Computed values

Compound, Space group, System, Functional, Remark, Result, lab value
MoCrSb4, P2/m, -, PBEsol, -, atomic volume 22.5 Å3/atom, -
Ga2NSb, "P-4m2, no. 115", -, PBEsol, -, electronic DOS in a window of about ±0.2 eV centered on the Fermi energy 0.454 states/eV per atom; mean Fermi velocity ⟨vF⟩ 6.327 10⁵ m/s, -
GeSi2O6, C222, "+1% uniaxial strain along [001], other dimensions held", PBE0, -, computed bandgap 7.34 eV, -
rutile (titania), -, -, r²SCAN, -, energy per atom referenced to the P21/c structure -26.47 meV atom⁻¹, -
NbSeTe, "P-6m2, no. 187", -, PBE+D3(BJ), -, frequency of the lowest Γ-point optical mode (negative values denote imaginary frequencies) 21.91 cm-1, -
RbLaTi2O6, "P4/mmm, no. 123", -, PBE, doubtful, harmonic mean of the directional hole effective masses 1.531 mₑ, -
Hf4VN3, P63/mmc, -, PBEsol, -, density ρ 12.72 g/cm³; mean nearest-neighbour distance 2.312 Å; a-axis lattice constant 3.151 Å; c-axis length 24.51 Å; mean bond length between the V site and its 12 nearest neighbours 2.999 Å, -
rock-salt InN, Fm-3m, +0.8% uniaxial strain along [001], PBE, doubtful, electronic DOS in a window of about ±0.2 eV centered on the Fermi energy 0.017 states/eV per atom, -
BaCaZr2O6, "P4/mmm, no. 123", -, rigid-ion Morse (force field), -, stiffness matrix element C44 65.71 GPa; ν_VRH 0.273; longitudinal sound velocity vl (polycrystalline) 7.708 km s⁻¹; S-wave velocity of the polycrystalline material 4.307 km s⁻¹; Debye temperature from elastic constants 586.8 K, -
Li2Co3NbO8, "P6_3mc, no. 186", +2.4% uniaxial strain along [11-20], PBE, -, atomic volume 9.7 Å3/atom, -
AlBN2, "P3m1, no. 156", -, HSE06@PBE, -, computed direct band gap 6.515 eV, -
rocksalt yttrium monoselenide, -, -, PBEsol, without LO-TO splitting, top zone-centre optical mode 213 cm-1, -
TaMo, Cmmm, -, PBE, -, electronic DOS in a window of about ±0.2 eV centered on the Fermi energy 0.666 states/eV per atom; mean Fermi velocity ⟨vF⟩ 6.983 10⁵ m/s, -
LiC12, "P6/mmm, no. 191", -, vdW-DF-cx, -, computed bandgap 0.00 eV, "band gap = 0 eV (a metal, no gap)"
CdHgH2F2, "Cmmm, no. 65", -, vdW-DF-C09, -, electronic DOS in a window of about ±0.2 eV centered on the Fermi energy 0.164 states/eV per atom, -
SnSSe, "P3m1, no. 156", -, PBEsol, doubtful: it includes the strain energy of another functional's geometry, E_f -0.39 eV per atom, -